DFT results

## RuRhPt2 (R3m, no. 160)
r2SCAN results
R(450 nm): 75 %
R(550 nm): 78 %
R(633 nm): 80 %
R(650 nm): 81 %

## Lu3PSe2 (P-3m1, no. 164)
r2SCAN results
average volume per atom: 22 Å3/atom

## C9H3Cl4NO2 (P2_12_12_1, no. 19)
r2SCAN+rVV10 results
N 2p orbital occupancy per atom: 3.5
VBM-referenced center of mass of the occupied N 2p partial DOS: -2.82 eV
Cl 3p orbital occupancy per atom: 5.0
VBM-referenced center of mass of the occupied Cl 3p partial DOS: -2.63 eV

## C6H7IO3 (P2_1, no. 4)
r2SCAN+rVV10 results
average volume of carbon atoms by Bader partitioning: 8.2 Å^3
average volume of hydrogen atoms by Bader partitioning: 4.9 Å^3
average volume of oxygen atoms by Bader partitioning: 16.2 Å^3
average volume of iodine atoms by Bader partitioning: 41.1 Å^3

## CoRh2GeO6 (R3, no. 146)
r2SCAN+U results
m(Co): 2.56 μ_B

## Na2ScInO4 (P2/m, no. 10)
r2SCAN results
E(VB) − E(VB−1): 0.12 eV

## KAg2AsSe3S (Cm)
r2SCAN+rVV10 results
average QTAIM charge of K: 0.82 e
average QTAIM charge of Ag: 0.36 e
average QTAIM charge of As: 0.78 e
average QTAIM charge of Se: -0.54 e
average QTAIM charge of S: -0.70 e

## ScMnRhSi2 (I-4m2)
r2SCAN+SOC results
magnetocrystalline anisotropy constant: 0.098 MJ/m³
anisotropy energy E_ani: 0.047 meV per magnetic atom

## LaY2PdPt2Sn3 (Amm2, no. 38)
r2SCAN results
La-site V_zz: 5.11 ×10²¹ V/m²
η_Q(La): 0.26
magnitude of the La quadrupole coupling constant: 25.5 MHz
maximum lanthanum nuclear quadrupole resonance (NQR) frequency: 5.42 MHz
Y-site V_zz: 3.49 ×10²¹ V/m²
η_Q(Y): 0.42

## La3In5 (Cmcm, no. 63)
r2SCAN results
plasma frequency ω_p: 2.23 eV
Fermi velocity v_F (rms): 2.99 ×10⁵ m/s
ρ_0λ product: 32.1 ×10⁻¹⁶ Ω m²
min. plasma freq.: 1.96 eV
Drude plasma energy (maximum over directions): 2.44 eV
resistivity scaling figure of merit ρλ for the best axis: 26.3 ×10⁻¹⁶ Ω m²

## C6H11BrN2O (P-1, no. 2)
r2SCAN+rVV10 results
magnitude of the Br quadrupole coupling constant: 14.5 MHz
maximum bromine nuclear quadrupole resonance (NQR) frequency: 8.20 MHz

## SrZnHf2N4 (Cmcm, no. 63)
r2SCAN results
E(VB) − E(VB−1): 0.01 eV

## lead tetrafluoride (I4/mmm, no. 139)
r2SCAN+rVV10 results
effective mass of electrons in the (001) plane: 0.64 m_e
m_e* along c: 0.72 m_e

## Rb2Pd4U6Se17 (P4/mnc, no. 128)
r2SCAN+rVV10 results
heat of formation: -1.3 eV/atom

## Pd6SbTe2 (I4mm, no. 107)
r2SCAN results
CIELAB lightness: 81
colour parameter a*: 0.00
b* coordinate in CIELAB colour space: 11
C*_ab: 11

## C16H16BFeP (P-1, no. 2)
r2SCAN+rVV10 results
heat of formation: 0.1 eV/atom

## Zr2Mo (C2/m)
r2SCAN results
average QTAIM charge of Zr: 0.75 e
average QTAIM charge of Mo: -1.50 e

## Cr2ZnC (P63/mmc)
r2SCAN results
elastic stiffness constant C11: 311 GPa
elastic stiffness constant C12: 61.6 GPa
elastic stiffness constant C13: 84.0 GPa
elastic stiffness constant C33: 267 GPa
elastic stiffness constant C44: 110 GPa

## Fe2Si (P4/mmm)
r2SCAN results
unscreened free-electron (Drude) plasma energy: 3.91 eV
minimum unscreened plasma energy over polarizations: 2.94 eV
position of the lowest plasmon resonance: 22.27 eV
fraction of incident sunlight absorbed by an opaque specimen: 45 %
luminous transmittance T_lum for a 10 nm thin film: 22 %
width of the photon-energy range with hyperbolic dispersion: 0.00 eV

## MgCoP4O12 (C2/c)
r2SCAN+U results
conduction-band density-of-states effective mass: 27 m_e
effective density of states in the conduction band at room temperature: 3.5e+21 per cm³
energy of the next same-spin conduction band above the lowest conduction band: 1.07 eV
DOS effective mass m*_DOS (holes): 16 m_e
effective density of states at the valence band edge at room temperature: 1.7e+21 per cm³
spacing between the uppermost valence band and the next one of like spin: 0.26 eV

## Zr2TiPd4Sb4 (I-42m, no. 121)
r2SCAN results
ΔE_hull: 6 meV/atom
cohesive energy of the solid: 4.64 eV/atom
calculated density: 7.73 g/cm^3
E_form (SOC): -0.764 eV/atom

## SrAuO2 (C2/m, no. 12)
r2SCAN results
elastic stiffness constant C44: 20.8 GPa
elastic stiffness constant C55: 45.0 GPa
elastic stiffness constant C66: 27.2 GPa
elastic stiffness constant C15: -0.7 GPa
elastic stiffness constant C25: 0.8 GPa
elastic stiffness constant C35: 0.2 GPa

## Ti2CoRh (P4/mmm, no. 123)
r2SCAN results
plasma frequency ω_p: 3.50 eV
Fermi velocity v_F (rms): 3.19 ×10⁵ m/s
ρ_0λ product: 13.8 ×10⁻¹⁶ Ω m²
min. plasma freq.: 2.44 eV
Drude plasma energy (maximum over directions): 3.93 eV
resistivity scaling figure of merit ρλ for the best axis: 11.1 ×10⁻¹⁶ Ω m²

## Pd6AuGe (P4/mmm, no. 123)
r2SCAN results
ε_1 at 633 nm: -7.0
absorptive part ε_2 of the complex permittivity for 633 nm light: 19